Within r²SCAN+rVV10, a surface Al atom (bonded to 3 N, and to N of the adsorbate; 1.9 Å below the adsorbate-free surface's top heavy atom) beside intact adsorbed aniline on AlN(0001) with a 3:4 ratio of adsorbed F to top-layer Al (areal coverage of 1.00 per square nanometer) (remark: the slab has an unscreened polarization field; a bond of the surface opens) is found to have a smallest bond length d(Al–N) of 1.84 angstrom, a maximum Al–N bond length of 1.88 angstrom and a substrate–adsorbate bond distance d(Al–N) of 1.97 angstrom.